Calculated properties

PBEsol run on Mg2O6PbZr (R3, rhombohedral), +3% biaxial strain in the (0001) plane finished: cell volume per atom = 12 Å³ per atom
WC run on OSe3Te (P1, triclinic), +3% biaxial strain in the (001) plane finished: calculated lowest direct band-gap energy E_dir = 1.138 eV
r²SCAN run on Al2Ga2N7Sc3 (R3m, rhombohedral) finished: calculated lowest direct band-gap energy E_dir = 1.714 eV
PET-OMat-S (machine-learned potential) run on NiO9Sb2Sr3 (P-3m1, trigonal) finished: softest optical mode frequency at q = 0 (negative if unstable) = -108.7 1/cm